Calculated properties

crystal, symmetry, case, method, result
hafnium trisulfide (HfS3), "P21/m, No. 11", conduction-band electrons, r²SCAN with spin–orbit coupling, largest ratio of power factor to scattering time at room temperature with a thermopower of at least 100 μV/K in magnitude 8.0 ×10¹⁰ W/(m K² s); largest ratio of power factor to scattering time at 600 K with a thermopower of at least 100 μV/K in magnitude 29 ×10¹⁰ W/(m K² s)
LaYSe3, "Pnma, No. 62", -, r²SCAN+rVV10, √⟨u²⟩ per Cartesian component for La at 0 K 0.036 Å; √⟨u²⟩ per Cartesian component for Y at 0 K 0.041 Å; √⟨u²⟩ per Cartesian component for Se at 0 K 0.042 Å